Task: estimate the r2SCAN result for orthorhombic Ga2AlP3 [#36] (Cmc21 order with 33% unlike pairs) (remark: doubtful: it includes the strain energy of another functional's geometry).
Answer: total energy with respect to the Cmc21 configuration with 44% unlike-atom pairs -0.484 meV atom⁻¹